Simulation summary

the gas-phase dissociation Si(GeH3)F3 → Si(GeH3)F2 + F by B2GP-PLYP-D3(BJ)//ωB97X-D3(BJ) (remark: not checked against measurements) -> D_0 6.76 eV